First-principles data

Q: What does AM05 give for cubic lead hafnate (Pmmm prior to relaxation) (remark: doubtful: it includes the strain energy of another functional's geometry)?
A: The formation enthalpy is -2.49 eV atom⁻¹.

Task: estimate the MACE-MPA-0+D3(BJ) (machine-learned potential) result for rhombohedral BiSbS3 in R3m, #160.
Answer: formation enthalpy -0.41 eV atom⁻¹

Task: estimate the AM05 result for trigonal Hg3SeTe2 in P-3m1, #164.
Answer: formation enthalpy -0.23 eV atom⁻¹

Task: estimate the DFT (PBE) result for TiWO5 in I4mm (remark: doubtful: it includes the strain energy of another functional's geometry).
Answer: formation enthalpy -2.45 eV atom⁻¹

Q: What does rSCAN give for rhombohedral Na2Cl3 in R-3c, #167 (remark: doubtful: it includes the strain energy of another functional's geometry)?
A: The formation enthalpy is -1.40 eV atom⁻¹.

Task: estimate the DFT (PBEsol) result for Sr2MgGe2O7 in P-421m.
Answer: formation enthalpy -2.49 eV atom⁻¹

Task: estimate the LAK result for rhombohedral Bi2ScBO6 in R3, #146 (remark: doubtful: it includes the strain energy of another functional's geometry).
Answer: formation enthalpy -2.24 eV atom⁻¹

Q: What does DFT (PBEsol) give for Ti4ZnGaC2 in P-6m2?
A: The formation enthalpy is -0.70 eV atom⁻¹.

Q: What does MACE-MPA-0 (machine-learned potential) give for TiReB in Fmmm?
A: The formation enthalpy is -0.55 eV atom⁻¹.

Task: estimate the DFT-LDA result for orthorhombic lithium tetrabromogallate (LiGaBr4) in Cmmm, #65.
Answer: formation enthalpy -1.27 eV atom⁻¹

Task: estimate the PET-OMat-S (machine-learned potential) result for trigonal Mn3HgS2Te2 in P3m1, #156.
Answer: formation enthalpy -0.23 eV atom⁻¹

Q: What does PET-OMat-S (machine-learned potential) give for trigonal GeSi5 in P3m1, #156?
A: The formation enthalpy is 0.01 eV atom⁻¹.

Task: estimate the r2SCAN meta-GGA result for rhombohedral ordered GaTe0.5Se0.5 in R3m, #160 (remark: doubtful: it includes the strain energy of another functional's geometry).
Answer: formation enthalpy -0.54 eV atom⁻¹

Q: What does RPBE give for rhombohedral CoRuSi4 in R-3m, #166 (remark: doubtful: it includes the strain energy of another functional's geometry)?
A: The formation enthalpy is -0.28 eV atom⁻¹.

Q: What does TPSS give for orthorhombic PbCsBr2I in Pmmm, #47 (remark: doubtful: it includes the strain energy of another functional's geometry)?
A: The formation enthalpy is -1.27 eV atom⁻¹.

Q: What does PET-OMAD-S (machine-learned potential) give for orthorhombic In6P2AsSb3 in Pmm2, #25?
A: The formation enthalpy is -0.11 eV atom⁻¹.

Task: estimate the PBE+D3(BJ) result for tetragonal ScCuF2Cl2 in P4mm, #99.
Answer: formation enthalpy -2.19 eV atom⁻¹

Task: estimate the DFT (PBE) result for rhombohedral InAlY2N4 in R3m, #160 (remark: doubtful: it includes the strain energy of another functional's geometry).
Answer: formation enthalpy -1.15 eV atom⁻¹

Task: estimate the revPBE result for rhombohedral ordered Cd0.2Hg0.8S in R3m, #160 (remark: doubtful: it includes the strain energy of another functional's geometry).
Answer: formation enthalpy -0.48 eV atom⁻¹

Task: estimate the DFT (PBE) result for rhombohedral HfFeO3 in R-3, #148.
Answer: formation enthalpy -2.32 eV atom⁻¹

Task: estimate the PBE+D3(BJ) result for trigonal NbWS3Te in P3m1, #156.
Answer: formation enthalpy -0.82 eV atom⁻¹

Task: estimate the rev-vdW-DF2 result for trigonal SbBN2 in P3m1, #156.
Answer: formation enthalpy 0.39 eV atom⁻¹

Task: estimate the WC result for orthorhombic thallium lead iodide (TlPbI3) in Cmcm, #63.
Answer: formation enthalpy -0.86 eV atom⁻¹

Q: What does DFT-LDA give for orthorhombic ordered Sn0.5Ge0.5O in Cmc2_1, #36 (remark: doubtful: it includes the strain energy of another functional's geometry)?
A: The formation enthalpy is -1.31 eV atom⁻¹.

Q: What does DFT (PBEsol) give for monoclinic YIn3Sc4N8 in Pm, #6?
A: The formation enthalpy is -1.19 eV atom⁻¹.

Q: What does LAK give for Ca2ZrTiO6 in Fm-3m?
A: The formation enthalpy is -3.43 eV atom⁻¹.

Task: estimate the r2SCAN+rVV10 result for tetragonal Al5Sn2 in I4/mmm, #139 (remark: doubtful: it includes the strain energy of another functional's geometry).
Answer: formation enthalpy 0.20 eV atom⁻¹

Task: estimate the DFT (PBE) result for KLaSn2O6 in P4/mmm (started as P4/mmm) (remark: doubtful: it includes the strain energy of another functional's geometry).
Answer: formation enthalpy -2.08 eV atom⁻¹

Task: estimate the DFT (PBE) result for rhombohedral Tl2Ni9Pr in R-3m, #166.
Answer: formation enthalpy -0.04 eV atom⁻¹

Q: What does r2SCAN meta-GGA give for orthorhombic RuNb in Cmmm, #65 (remark: doubtful: it includes the strain energy of another functional's geometry)?
A: The formation enthalpy is -0.10 eV atom⁻¹.

Task: estimate the DFT (PBEsol) result for orthorhombic Ti2LaKO6 in Pmm2, #25.
Answer: formation enthalpy -3.19 eV atom⁻¹

Q: What does PET-MAD-S 1.6 (machine-learned potential) give for SrPbF4 in P4/mmm?
A: The formation enthalpy is -3.44 eV atom⁻¹.